DFT results

F6KNa2Zn (P2_1/c, #14) / r²SCAN / mean Bader basin volume (K): 19.4 Å³ / mean Bader basin volume (Na): 8.5 Å³ / mean Bader basin volume (Zn): 7.4 Å³ / mean Bader basin volume (F): 15.6 Å³
CoKO8S2 (C2/m, #12) / r2SCAN+U / mean Bader basin volume (K): 20.0 Å³ / mean Bader basin volume (Co): 7.5 Å³ / mean Bader basin volume (S): 3.5 Å³ / mean Bader basin volume (O): 15.3 Å³
C14H8Ag2N8 (P-1, #2) / r2SCAN+rVV10 / mean Bader basin volume (Ag): 20.5 Å³ / mean Bader basin volume (C): 9.1 Å³ / mean Bader basin volume (N): 16.3 Å³ / mean Bader basin volume (H): 5.5 Å³
CLi3MgO7P (P2_1, #4) / r²SCAN / mean Bader basin volume (Li): 3.3 Å³ / mean Bader basin volume (Mg): 4.7 Å³ / mean Bader basin volume (C): 3.3 Å³ / mean Bader basin volume (P): 2.7 Å³ / mean Bader basin volume (O): 15.8 Å³
C8H3ClN3OS4 (Pna21) / r2SCAN+rVV10 / mean Bader basin volume (C): 9.2 Å³ / mean Bader basin volume (H): 6.1 Å³ / mean Bader basin volume (O): 16.6 Å³ / mean Bader basin volume (N): 17.0 Å³ / mean Bader basin volume (S): 22.4 Å³ / mean Bader basin volume (Cl): 29.8 Å³
CdCl5KZn (C2/c, #15) / r2SCAN+rVV10 / mean Bader basin volume (K): 21.5 Å³ / mean Bader basin volume (Cd): 16.0 Å³ / mean Bader basin volume (Zn): 12.6 Å³ / mean Bader basin volume (Cl): 32.1 Å³
CSc2Se (P6_3/mmc, #194) / r²SCAN / mean Bader basin volume (Sc): 10.1 Å³ / mean Bader basin volume (C): 18.9 Å³ / mean Bader basin volume (Se): 26.5 Å³
EuHAsO4 (P2/c) / r²SCAN / mean Bader basin volume (Eu): 18.9 Å³ / mean Bader basin volume (H): 1.1 Å³ / mean Bader basin volume (As): 7.4 Å³ / mean Bader basin volume (O): 14.8 Å³
I6Li2Na3Tl (C2/m, #12) / r2SCAN+rVV10 / mean Bader basin volume (Na): 10.3 Å³ / mean Bader basin volume (Li): 4.6 Å³ / mean Bader basin volume (Tl): 30.5 Å³ / mean Bader basin volume (I): 53.7 Å³
DyLi3Sb2 (P-3m1, #164) / r²SCAN / mean Bader basin volume (Li): 3.8 Å³ / mean Bader basin volume (Dy): 18.8 Å³ / mean Bader basin volume (Sb): 48.5 Å³
AgCl4KMn (P2_1/m, #11) / r2SCAN+U+rVV10 / mean Bader basin volume (K): 21.4 Å³ / mean Bader basin volume (Ag): 20.5 Å³ / mean Bader basin volume (Mn): 12.9 Å³ / mean Bader basin volume (Cl): 31.0 Å³
CaCe2Te4 (I-42d) / r2SCAN+rVV10 / mean Bader basin volume (Ca): 14.8 Å³ / mean Bader basin volume (Ce): 22.2 Å³ / mean Bader basin volume (Te): 40.1 Å³
CaF6Ge (Fm-3m, #225) / r²SCAN / mean Bader basin volume (Ca): 12.0 Å³ / mean Bader basin volume (Ge): 5.3 Å³ / mean Bader basin volume (F): 16.4 Å³
Ba3In3Ir (C2/m, #12) / r²SCAN / mean Bader basin volume (Ba): 31.9 Å³ / mean Bader basin volume (Ir): 31.5 Å³ / mean Bader basin volume (In): 38.1 Å³
As2S4Sn3Te2 (R-3m, #166) / r2SCAN+rVV10 / mean Bader basin volume (Sn): 21.2 Å³ / mean Bader basin volume (As): 19.5 Å³ / mean Bader basin volume (Te): 35.2 Å³ / mean Bader basin volume (S): 24.8 Å³
HfS3Sr (R3c, #161) / r²SCAN / mean Bader basin volume (Sr): 19.7 Å³ / mean Bader basin volume (Hf): 12.2 Å³ / mean Bader basin volume (S): 29.1 Å³